Calculated properties

PW6B95-D3(BJ)//ωB97X-D3(BJ) predicts that the vapor-phase conversion of TiBr4 and SiH2Cl2 into TiHBr3 and SiHBrCl2 by exchange of ligands (remark: not checked against measurements) has an enthalpy of reaction at 298 K of 90.8 kJ mol⁻¹.
CCSD(T)//ωB97X-D3(BJ) predicts that the gas-phase ligand exchange MoO2Cl2 + Si2H6 → MoH(O)2Cl + SiH3SiH2Cl (remark: not checked against measurements) has an enthalpy of reaction at 298 K of 45.0 kJ mol⁻¹.
ωB97M-V//PBE0-D3(BJ) gives the gas-phase reaction SeH(OEt) → SeH2 + MeCHO (remark: not checked against measurements) a reaction enthalpy at 298 K of -41.4 kJ mol⁻¹, a Gibbs free energy change of the reaction at 298 K and 1 bar of -87 kJ mol⁻¹, a Gibbs free energy change of the reaction at 500 K and 1 bar of -118 kJ mol⁻¹ and a Gibbs free energy change of the reaction at 700 K and 1 bar of -149 kJ mol⁻¹.
PBE0-D3(BJ) gives the gas-phase reaction Ga(OEt)3 + NH3 → Ga(NH2)(OEt)2 + EtOH (remark: not checked against measurements) a reaction enthalpy at 298 K of 16.2 kJ mol⁻¹ and a ΔS_rxn at 298 K and 1 bar of 36 J/(mol K).
PBE0-D3(BJ) predicts that the gas-phase reaction cyclo[CH(CH3)CH2CH2CH2CH2] → cyclo[C(CH3)CH2CH2CH2CH] + H2 (remark: not checked against measurements) has a reaction enthalpy at 298 K of 114.3 kJ mol⁻¹ and a ΔS_rxn (298 K, 1 bar) of 127 J/(mol K).
optB88-vdW//PBE0-D3(BJ) predicts that the gas-phase reaction SiBr3CH3 → SiBr2CH3 + Br (remark: not checked against measurements) has a reaction enthalpy at 298 K of 363.7 kJ mol⁻¹.
ωB97M-V//PBE0-D3(BJ) gives the gas-phase reaction SiF4 + H2S → SiF3(SH) + HF (remark: not checked against measurements) a reaction enthalpy at 298 K of 89.1 kJ mol⁻¹, a Gibbs free energy change of the reaction at 298 K and 1 bar of 85 kJ mol⁻¹, a Gibbs free energy change of the reaction at 500 K and 1 bar of 81 kJ mol⁻¹ and a Gibbs free energy change of the reaction at 700 K and 1 bar of 77 kJ mol⁻¹.
ωB97M-V//ωB97X-D3(BJ) predicts that the bimolecular gas-phase addition step H2 + MoO2Cl2 → Mo(OH)2Cl2 (remark: not checked against measurements) has an enthalpy of reaction at 298 K of -10.2 kJ mol⁻¹, a ΔG of reaction at 100 °C and 1 bar of 22.6 kJ mol⁻¹, a ΔG of reaction at 200 °C and 1 bar of 31.8 kJ mol⁻¹, a ΔG of reaction at 300 °C and 1 bar of 41.0 kJ mol⁻¹ and a ΔG of reaction at 400 °C and 1 bar of 50.3 kJ mol⁻¹.
ωB97M-V//ωB97X-D3(BJ) predicts that the gas-phase ligand exchange MoI4 + BH3 → MoHI3 + BH2I (remark: not checked against measurements) has an enthalpy of reaction at 298 K of 46.3 kJ mol⁻¹, a ΔG of reaction at 100 °C and 1 bar of 31.0 kJ mol⁻¹, a ΔG of reaction at 200 °C and 1 bar of 26.1 kJ mol⁻¹, a ΔG of reaction at 300 °C and 1 bar of 21.1 kJ mol⁻¹ and a ΔG of reaction at 400 °C and 1 bar of 15.8 kJ mol⁻¹.
CCSD(T)//PBE0-D3(BJ) gives the gas-phase reaction GaCl2(NHiPr) → GaHCl2 + HN=CMe2 (remark: not checked against measurements) a reaction enthalpy at 298 K of 120.3 kJ mol⁻¹.
ωB97M(2)//PBE0-D3(BJ) predicts that the gas-phase reaction Al(CH3O)(CH3)2 → Al(CH3)2 + CH3O (remark: not checked against measurements) has a reaction enthalpy at 298 K of 489.6 kJ mol⁻¹.
ωB97M(2)//PBE0-D3(BJ) gives the gas-phase reaction Nb(NEt2)5 → NbH(NEt2)4 + EtN=CHMe (remark: not checked against measurements) a reaction enthalpy at 298 K of 117.6 kJ mol⁻¹.